Within N12, Zn incorporated on the Si sublattice (5-fold site) in MgLa₂Cu₄Si₃ (C222) (site fraction 1/9) is found to have a density of states within about 0.4 eV of the Fermi level of 0.481 states/eV per atom.